Calculated properties

Formula  Space group  System  Method  Result
ordered Mg0.5Cd0.5O  R3m  -  HSE06  cell volume per atom 14 A^3/atom
YBaF5  P4/mmm  (001) biaxial strain, ε = -0.75%  PBEsol  strain energy Es 0.976 meV atom⁻¹; direction-averaged in-plane stress σip (positive for tension) -1.528 GPa